DFT results

Task: estimate the rev-vdW-DF2 result for the band of the Si-O stretch of O bonded to two Al and Si (one mode per cell) at the reacting site after the step O-H* + Si(nPr)Cl3 → O-Si(nPr)Cl2* + HCl on hydroxylated (0001) surface of α-Al2O3 at a bridging OH coverage of 15.3 nm⁻² (supercell cross-section 1.4 nm²) (remark: the product may have lower forms).
Answer: average length of the stretching bonds 1.624 Å

Q: What does DD-RSH-CAM give for a Re dopant on a Si site in zircon-type ZrSiO4 (remark: spin-orbit coupling matters here, and is left out; less sure for a partly filled d or f shell; an unsure finite-size correction; the carriers may be the host's own; a charge may not be stable)?
A: The trap level E_t − E_v (−3/−5) is 6.95 eV and the trap depth E_c − E_t (−3/−5) is 1.04 eV.